Simulation summary

[DFT-r2SCAN] TlSc11Al12N24 [Pm]: theoretical band gap with spin-orbit coupling = 3.02 eV
[r2SCANh] Sc₇GaAl₂₄N₃₂ [Cmm2]: theoretical band gap with spin-orbit coupling = 4.17 eV, density = 3.41 g/cm³, energy above competing phases = 185 meV/atom